Computed values

Within r2SCAN, the lanthanum ruthenium boride LaRu2B2 (Fddd) is found to have a N_5d(EF) of La in states/(eV·La atom) of 0.25, a N_4f(EF) of La in states/(eV·La atom) of 0.065, a N_4d(EF) of Ru in states/(eV·Ru atom) of 0.50 and a N_2p(EF) of B in states/(eV·B atom) of 0.18.

Within r2SCAN, the Pt-Cu-Zn compound PtCuZn6 (R-3m) is found to have a reflectivity at 450 nm of 59 %, a reflectivity at 550 nm of 65 %, a reflectivity at 633 nm of 63 % and a reflectivity at 650 nm of 63 %.